Simulation summary

Formula, Case, Method, Remark, ⁶³Cu A-tensor eigenvalue with the smallest absolute value [MHz], ⁶³Cu principal hyperfine coupling constant (intermediate in magnitude) [MHz], Principal value of A(⁶³Cu) with the largest magnitude [MHz], Core-shell contribution to the ⁶³Cu isotropic HFCC [MHz]
α-quartz silica, "(Cu_i + Zr_Si) complex, charge 0, spin 1/2, about C1 symmetry, nucleus: Cu with 3 O at 2.13 to 2.44 Å and 1 Zr at 2.61 Å, part of the defect and with the most spin", HSE06, "transition-metal guests' couplings missed their lab check; this charge is never the stable one; much of the isotropic part may be the PAW potential's error; the orbital term is left out, and may be large", 4016, 4022, 4102, 26.4